First-principles data

formula  system  theory  remark  total electron-impact ionization cross section at 10 eV [Å²]  total electron-impact ionization cross section at 12 eV [Å²]  total electron-impact ionization cross section at 15 eV [Å²]  total electron-impact ionization cross section at 20 eV [Å²]  total electron-impact ionization cross section at 30 eV [Å²]  total electron-impact ionization cross section at 50 eV [Å²]
gaseous SnI2  name: tin diiodide  binary-encounter-Bethe (BEB) theory on G0W0 levels//ωB97X-D3(BJ)  not checked against measurements  0.467  2.64  6.00  10.2  14.5  16.3
gaseous Hf(OiPr)4  name: tetraisopropoxohafnium  binary-encounter-Bethe (BEB) theory on G0W0 levels//ωB97X-D3(BJ)  not checked against measurements  0.0954  1.39  5.66  16.1  31.2  44.0
gaseous MnCp(CO)2(PF3)  name: dicarbonyl(cyclopentadienyl)(trifluorophosphine)manganese  binary-encounter-Bethe (BEB) theory on G0W0 levels//ωB97X-D3(BJ)  not checked against measurements  0.468  1.34  2.97  7.60  15.9  23.8
gaseous RhBr4  name: rhodium tetrabromide  binary-encounter-Bethe (BEB) theory on G0W0 levels//ωB97X-D3(BJ)  not checked against measurements  0.0387  1.38  5.07  10.7  17.4  22.1
gaseous GaCl(OH)  name: chloro(hydroxo)gallium  binary-encounter-Bethe (BEB) theory on G0W0 levels//ωB97X-D3(BJ)  not checked against measurements  0.0722  0.267  1.37  3.27  5.75  7.87
gaseous Co(OAc)3  name: tris(acetato)cobalt  binary-encounter-Bethe (BEB) theory on Hartree-Fock orbitals with an ωB97M-V threshold  not checked against measurements; its ionization threshold is unsure  0.0191  0.111  0.893  4.51  11.6  18.8
gaseous AlClBr  name: bromochloroaluminium  binary-encounter-Bethe (BEB) theory on G0W0 levels//ωB97X-D3(BJ)  not checked against measurements  0.146  0.594  2.39  5.30  8.65  10.8
gaseous BH2I  name: iodoborane  binary-encounter-Bethe (BEB) theory on G0W0 levels//ωB97X-D3(BJ)  not checked against measurements  0.00548  0.646  2.04  4.16  6.73  8.18